Simulation summary

| Formula | Case | Functional | Remark | Elastic stiffness C44 [GPa] | Elastic stiffness C55 [GPa] | Elastic stiffness C66 [GPa] |
|---|---|---|---|---|---|---|
| polar orthorhombic (Pca21) Hf0.5Zr0.5O2 with Si on 3.12% of the cation sites and uncompensated vacancies on 1.56% of the O sites | stress-free, one quasi-random Zr16Hf15SiO63 cell, single domain, axis 1 the long one and 3 along the polarization as counted from fluorite | r²SCAN | not checked against measurements | 85 | 82 | 115 |
| polar orthorhombic (Pca21) Hf0.5Zr0.5O2 | (111) film at -1% biaxial strain, one quasi-random Hf16Zr16O64 cell, single domain, axis 1 the long one and 3 along the polarization as counted from fluorite | r2SCAN+rVV10 | not checked against measurements | 96 | 101 | 140 |
| polar o-HfO2 with 9.38% of the cations replaced by Ca and 4.69% of the O sites left vacant as compensation | stress-free, one quasi-random Hf29Ca3O61 cell, single domain, axis 1 the long one and 3 along the polarization as counted from fluorite | GGA-PBEsol | not checked against measurements; the polar phase is strongly distorted; a more distorted form of the stress-free polar phase is lower | 62 | 57 | 79 |
| polar o-ZrO2 with 18.8% of the cations replaced by Bi and 4.69% of the O sites left vacant as compensation | stress-free, one quasi-random Zr26Bi6O61 cell, single domain, axis 1 the long one and 3 along the polarization as counted from fluorite | r²SCAN | not checked against measurements; a more distorted form of the stress-free polar phase is lower | 67 | 39 | 79 |
| polar orthorhombic (Pca21) Hf0.5Zr0.5O2 with Ce on 6.25% of the cation sites | (001) film at +3% biaxial strain, one quasi-random Hf15Zr15Ce2O64 cell, single domain, axis 1 the long one and 3 along the polarization as counted from fluorite | r2SCAN+rVV10 | not checked against measurements | 80 | 48 | 85 |
| polar o-Hf0.5Zr0.5O2 with 6.25% of the cations replaced by La and 1.56% of the O sites left vacant as compensation | (111) film at +1% biaxial strain, one quasi-random Hf15Zr15La2O63 cell, single domain, axis 1 the long one and 3 along the polarization as counted from fluorite | LDA | not checked against measurements | 82 | 78 | 110 |
| Pca2₁ ZrO2 | (111) film at +3% biaxial strain, single domain, axis 1 the long one and 3 along the polarization as counted from fluorite | GGA-PBEsol | not checked against measurements | 69 | 40 | 83 |
| polar o-ZrO2 with 6.25% of the cations replaced by In and 1.56% of the O sites left vacant as compensation | (001) film at -2% biaxial strain, one quasi-random Zr30In2O63 cell, single domain, axis 1 the long one and 3 along the polarization as counted from fluorite | r2SCAN+rVV10 | not checked against measurements | 85 | 90 | 129 |